First-principles data

RhCu2Al3 (P-3m1) | DFT-HSE06 | D(E) averaged from about 0.2 eV below to about 0.2 eV above EF: 0.175 states/eV per atom
ordered Ti0.5Zr0.5SnBi (P4mm, #99) | DFT-HSE06 | D(E) averaged from about 0.2 eV below to about 0.2 eV above EF: 0.403 states/eV per atom | Hill shear modulus: 58.98 GPa | aggregate Young's modulus Y (VRH): 144.8 GPa | stiffness matrix element C11: 154.6 GPa | stiffness matrix element C12: 73.43 GPa | stiffness matrix element C13: 41.82 GPa
NiPt5Fe2 (I4/mmm, #139), ε_biax = -1.2% in the (001) plane | r2SCAN+rVV10 | D(E) averaged from about 0.2 eV below to about 0.2 eV above EF: 0.650 states/eV per atom | spin polarization around the Fermi energy: -38.22 % | highest spin moment of any atom: 3.508 μ_B | strain energy per atom: 4.190 meV per atom | average in-plane stress (σxx + σyy)/2 (tensile > 0): -4.070 GPa
TaTi2SiC4 (P3m1, #156), under 4.5 GPa | DFT-PBEsol | D(E) averaged from about 0.2 eV below to about 0.2 eV above EF: 0.468 states/eV per atom
PtAu3 (Pmmm, #47) | DFT (LDA) | D(E) averaged from about 0.2 eV below to about 0.2 eV above EF: 0.385 states/eV per atom | avg. Fermi velocity vF: 7.497 10⁵ m/s
PdSiF6 (R-3m, #166) | DFT-PBEsol | D(E) averaged from about 0.2 eV below to about 0.2 eV above EF: 1.388 states/eV per atom
RhNiIn2 (Fm-3m, #225) | mBEEF | D(E) averaged from about 0.2 eV below to about 0.2 eV above EF: 0.629 states/eV per atom | avg. Fermi velocity vF: 5.393 10⁵ m/s
W2Mo (Cmmm, #65) | AM05 | D(E) averaged from about 0.2 eV below to about 0.2 eV above EF: 0.490 states/eV per atom
AgNiP (F-43m, #216), at the lattice parameters of CuNiP | LAK | D(E) averaged from about 0.2 eV below to about 0.2 eV above EF: 0.526 states/eV per atom | avg. Fermi velocity vF: 7.147 10⁵ m/s | highest spin moment of any atom: 0.000 μ_B
CrFeCoPb (F-43m, #216) | DFT (LDA) | D(E) averaged from about 0.2 eV below to about 0.2 eV above EF: 0.960 states/eV per atom | avg. Fermi velocity vF: 1.388 10⁵ m/s | spin polarization around the Fermi energy: 88.26 % | highest spin moment of any atom: 1.844 μ_B
molybdenum phosphide (Cmcm, #63) | DFT-HSE06 | D(E) averaged from about 0.2 eV below to about 0.2 eV above EF: 0.437 states/eV per atom | avg. Fermi velocity vF: 6.306 10⁵ m/s
MnCuZn6 (P4/mmm, #123) | HISS | D(E) averaged from about 0.2 eV below to about 0.2 eV above EF: 0.208 states/eV per atom | spin polarization around the Fermi energy: -14.81 % | highest spin moment of any atom: 4.347 μ_B